At the DFT (PBEsol) level, ScCu2InS4 (I-4) (-0.75% biaxial strain in the (100) plane) shows a V/N of 20.5 Å^3/atom. At the MACE-MPA-0 (machine-learned potential) level, CdHgZnS3 (P3m1) shows an enthalpy of formation of -0.50 eV atom⁻¹. At the DFT-LDA level, yttrium aluminum nitride (YAl2N3) (P3m1) (remark: without LO-TO splitting) shows an ω_max(Γ) of 788 cm⁻¹. According to MACE-MPA-0 (machine-learned potential), sodium silver mercury oxide (NaAgHgO2) (I4mm) (at 7.5 GPa) has a V/N of 14.7 Å^3/atom. At the r2SCAN+rVV10 level, the Ru-Ir compound RuIr (P-6m2) (-1% biaxial strain in the (0001) plane) shows a mean density of states in a window of roughly ±0.2 eV centred on E_F of 0.850 states/eV per atom, an average Fermi velocity of 5.807 10⁵ m/s, a total energy per atom referenced to zero strain of 7.091 meV atom⁻¹ and a mean biaxial stress (tension positive) of -8.211 GPa. According to PW91, IrCo3GeSi3 (R3) has a V/N of 12.1 Å^3/atom. According to SevenNet-0 (machine-learned potential), GeSi2C2Sn (P3m1) (remark: without LO-TO splitting) has an ω_max(Γ) of 829 cm⁻¹. According to DFT (r2SCAN), the Cu-Al compound Cu3Al (Pmmn) (+1% biaxial strain in the (010) plane) has a mean density of states in a window of roughly ±0.2 eV centred on E_F of 0.314 states/eV per atom. According to PET-MAD-S 1.6 (machine-learned potential), hafnium titanium aluminum carbide (Hf3TiAl2C2) (P-3m1) (P-3m1 order with 0% unlike pairs) has an enthalpy of formation of -0.79 eV atom⁻¹. At the DFT (PBEsol) level, InBi (Fm-3m) shows a mean density of states in a window of roughly ±0.2 eV centred on E_F of 0.632 states/eV per atom and an average Fermi velocity of 11.25 10⁵ m/s. At the RPBE level, Na2TeO3 (Pma2) (+1.5% uniaxial strain along [100]) (remark: doubtful: it includes the strain energy of another functional's geometry) shows a total energy per atom referenced to zero strain of -3.800 meV atom⁻¹. According to DFT (PBE), magnesium cadmium zinc selenide (Mg2CdZnSe4) (Pm) (-2% uniaxial strain along [100]) (remark: without LO-TO splitting) has an ω_max(Γ) of 283 cm⁻¹. According to DFT (PBEsol), tantalum zirconium titanium silicide (TaZrTi2Si4) (Pm) has an enthalpy of formation of -0.79 eV atom⁻¹. At the DFT (r2SCAN) level, HFeSe2 (Cmcm) (remark: doubtful: it includes the strain energy of another functional's geometry) shows an enthalpy of formation of 0.02 eV atom⁻¹. At the PBEsol+U level, strontium aluminum vanadium oxide (Sr2AlVO6) (P4/mmm) shows a mean density of states in a window of roughly ±0.2 eV centred on E_F of 0.084 states/eV per atom. At the MACE-MPA-0 (machine-learned potential) level, hafnium zirconium oxide (HfZr3O8) (C2/c) shows a V/N of 11.7 Å^3/atom.